DFT results

At the r²SCAN level, Rh2NiCuAl4 (space group Amm2) shows a mass density of 7.047 g/cm3, a mean nearest-neighbour (NN) spacing of 2.528 Å, a cell parameter a of 4.209 Å, a unit-cell parameter b of 5.739 Å, a lattice parameter c of 8.505 Å and an average distance from the Rh site to its 14 nearest neighbors of 2.721 Å.
At the PBEsol level, BaAuSeF (space group P4/nmm) shows a mass density of 8.475 g/cm3, a mean nearest-neighbour (NN) spacing of 2.680 Å, a cell parameter a of 4.323 Å, a lattice parameter c of 9.065 Å and an average distance from the Au site to its 8 nearest neighbors of 2.895 Å.
At the r²SCAN+rVV10 level, Cs2MnBr4 (space group I4/mmm) (remark: not the ground state) shows a calculated VBM–CBM gap of 2.18 eV.
At the vdW-DF-C09 level, HfZrSeO5 (space group Pm) (-1.5% strain applied along the [010] axis) shows a calculated VBM–CBM gap of 0.80 eV.
According to PBEsol, Ti3CrN2 (space group Imma) has a volume of 11.4 Å³ per atom.
At the r²SCAN level, Ni7Sb (space group Fm-3m) shows a net magnetic moment μ of 0.40 μB/atom.
According to HSE06, Ag2HgSiSe3Te (space group Cm) (ε_biax = -1.5% in the (010) plane) has a calculated direct gap E_g,dir of 0.940 eV, an energy relative to the unstrained structure of 3.065 meV atom⁻¹ and an average in-plane stress (tensile positive) of -1.163 GPa.
According to r²SCAN, TaMnIr2 (space group P4/mmm) (ferromagnetic alignment) has a calculated VBM–CBM gap of 0.00 eV.